Computed values

According to LDA, neutral V_Ge in HfGeO₄ (hafnium germanate) (C2/c, no. 15) (24-atom simulation cell) has a net spin magnetisation per cell of 4 μB and a maximum atom-resolved spin moment of 0.441 μB. According to PBE, neutral V_Sc (site 2 of 2) in yttrium gallium scandium nitride YGaSc₄N₆ (P2/m, no. 10) (24-atom simulation cell) (remark: doubtful: the moment doesn't fit the electron count, so bands are partly filled on this k-mesh) has a net spin magnetisation per cell of 1.241 μB and a maximum atom-resolved spin moment of 0.151 μB. At the PBEsol level, O_N (next to 3 Si) in ordered Ge₁.₅Si₁.₅N₄ (P6̄, no. 174) (sublattice concentration 1/16) (remark: doubtful) shows a net spin magnetisation per cell of 0.498 μB and a maximum atom-resolved spin moment of 0.022 μB. At the MS2 level, N substituting for O in α-Ga2O3 (R-3c) (16.7% N) shows a net spin magnetisation per cell of 1 μB and a maximum atom-resolved spin moment of 0.285 μB. According to PBE, Mo_Ta in ferroelectric lithium tantalate (sublattice concentration 1/8) has a net spin magnetisation per cell of 0.998 μB. At the r2SCAN level, S_N in AlN (aluminum nitride) (F4̄3m, no. 216) (sublattice concentration 1/27) (remark: doubtful) shows a net spin magnetisation per cell of 0.388 μB and a maximum atom-resolved spin moment of 0.002 μB. According to PBEsol, a neutral C vacancy (site 4 of 5) in SnSi4C5 (R3m) (30-atom cell) (remark: doubtful) has a net spin magnetisation per cell of 0.120 μB and a maximum atom-resolved spin moment of 0.013 μB. At the optB88-vdW level, O substituting for C in C (Fmmm) (1 in 48) (remark: doubtful) shows a net spin magnetisation per cell of 0.202 μB and a maximum atom-resolved spin moment of 0.022 μB.